N3 Ta1 V1 Zr1 (P-6, #174) was studied in SevenNet-0 (machine-learned potential), where its shear modulus (Hill average) equals 58.05 GPa, its Young's modulus (Hill average) equals 161.2 GPa, its elastic constant C11 equals 276.0 GPa, its elastic constant C12 equals 185.3 GPa, its elastic constant C13 equals 198.0 GPa and its elastic constant C33 equals 550.9 GPa. Pb1 Zr3 (Cmcm, #63) was studied in SevenNet-0 (machine-learned potential) (remark: doubtful), where its shear modulus (Hill average) equals 20.35 GPa, its Young's modulus (Hill average) equals 57.23 GPa, its Poisson's ratio (Hill average) equals 0.406, its longitudinal speed of sound in a polycrystal equals 3.861 km/s, its transverse speed of sound in a polycrystal equals 1.536 km/s and its elastic Debye temperature equals 181.8 K.